We ran r2SCAN meta-GGA on intermetallic Ca2Au3 in P4/mbm, no. 127 (remark: elastically unstable) and found that its density is 9.61 g/cm³.

We ran r2SCAN meta-GGA on SrBiO(BO3) in P2_1/c, no. 14 and found that its gap slope with pressure is 38.3 meV/GPa, its calculated gap slope with log volume is -3.24 eV, its calculated least direct gap slope with log volume is -3.14 eV and its hydrostatic bulk modulus is 84.6 GPa.